formula	space group	case	theory	remark	result
LiYNiSi	F-43m, cubic	cell parameters taken from LiYPdSi	DFT (PBEsol)	-	lowest optical phonon at the zone centre (negative if imaginary) 130.0 cm⁻¹
tiemannite (HgSe)	-	ε_biax = +2% in the (110) plane	PBEsol+D3	-	lowest optical phonon at the zone centre (negative if imaginary) 128.2 cm⁻¹
ordered Ga0.5Al0.5Bi	I-42d, tetragonal	-	r2SCAN meta-GGA	metallic, and in good metals electrons carry most of the heat; the lattice part leaves out scattering by electrons, so may be too high	lowest optical phonon at the zone centre (negative if imaginary) 40.00 cm⁻¹; mean lattice thermal conductivity at 300 K 19.75 W/(m K); lattice thermal conductivity across the c axis at 300 K 19.79 W/(m K); mean lattice thermal conductivity at 300 K with a single isotope of each element 19.82 W/(m K)
Al6As5Sb	P3m1, trigonal	-	PET-OMat-S+D3(BJ) (machine-learned potential)	-	lowest optical phonon at the zone centre (negative if imaginary) 37.80 cm⁻¹; mean lattice thermal conductivity at 300 K 27.02 W/(m K); lattice thermal conductivity across the c axis at 300 K 31.97 W/(m K); lattice thermal conductivity along the c axis at 300 K 17.12 W/(m K); mean lattice thermal conductivity at 300 K with a single isotope of each element 27.14 W/(m K)
Gd3Te2Se	P-3m1	-	PET-OMat-S (machine-learned potential)	not the ground state	lowest optical phonon at the zone centre (negative if imaginary) 66.20 cm⁻¹
ordered Ga0.25Sc0.25In0.5N	C2/m, monoclinic	-	DFT (PBEsol)	-	lowest optical phonon at the zone centre (negative if imaginary) 94.72 cm⁻¹
Mg2BeZnSe4	I-42m, tetragonal	-	HSE06 hybrid DFT	-	lowest optical phonon at the zone centre (negative if imaginary) 84.65 cm⁻¹
YZn2Ge	P4/mmm, tetragonal	ε_biax = +1.6% in the (001) plane	PET-OMAD-S (machine-learned potential)	-	lowest optical phonon at the zone centre (negative if imaginary) 47.92 cm⁻¹